Calculated properties

crystal & space group & system & functional & remark & net spin moment of the cell [μB] & largest spin moment on one atom [μB] \\
\hline
BiIn$_2$NaI$_6$ & R3, No. 146 & neutral vacancy on the I sublattice (V$_{I}$) (site 1 of 2), cell size N$_{atoms}$ = 30 & LDA & - & 1 & 0.665 \\
Mn$_2$MgP$_2$O$_8$F$_2$ & P-1, No. 2 & substitutional Si impurity at the P site (Si$_{P}$), 1-in-4 replacement & mTASK & - & 1 & 3.938 \\
CuMoO4-III & P-1 & Se substituting for Cu, 1 in 4 & AM05 & not the ground state & 1 & 0.342 \\
α-Ga$_2$O$_3$ & R-3c, No. 167 & substitutional Cd impurity at the Ga site (Cd$_{Ga}$), 1-in-28 replacement & r2SCAN & - & 1 & 0.114 \\
stannite-type CdCu$_2$SiTe$_4$ & - & substitutional W impurity at the Cd site (W$_{Cd}$), 1-in-4 replacement & r2SCAN+rVV10 & doubtful: the moment doesn't fit the electron count, so bands are partly filled on this k-mesh & 1.852 & 1.068 \\
NiMnS$_4$ & - & substitutional As impurity at the S site (As$_{S}$) (next to 1 Mn and 2 Ni) in a sheet, 1-in-24 replacement & r2SCAN & doubtful: the moment doesn't fit the electron count, so bands are partly filled on this k-mesh & 17.32 & 3.089 \\
Al$_7$As$_2$Sb$_5$ & Cm, No. 8 & neutral vacancy on the Al sublattice (V$_{Al}$) (site 7 of 7), cell size N$_{atoms}$ = 42 & HISS & doubtful & 0.500 & 0.211 \\
ZrMnY$_2$S$_6$ & R3, No. 146 & neutral S self-interstitial (S$_{i}$), cell size N$_{atoms}$ = 30 & N12 & - & 15 & 4.222 \\
alpha-PbO2-type SnO2 & Pbcn & Lu substituting for Sn, 1 in 8 & PBEsol & - & 1 & 0.138 \\
Sr$_6$SeTe$_5$ & C2/m, No. 12 & substitutional Bi impurity at the Te site (Bi$_{Te}$) (site 1 of 3), 1-in-15 replacement & r2SCAN & - & 1 & 0.520 \\
SnMnCa$_2$Se$_4$ & P2/m, No. 10 & neutral vacancy on the Mn sublattice (V$_{Mn}$), cell size N$_{atoms}$ = 32 & PBEsol & doubtful: the moment doesn't fit the electron count, so bands are partly filled on this k-mesh & 13.12 & 4.366 \\
SiS$_2$ & P2$_1$/c, No. 14 & substitutional vanadium impurity at the Si site, 1-in-12 replacement & rVV10 & - & 1 & 0.884 \\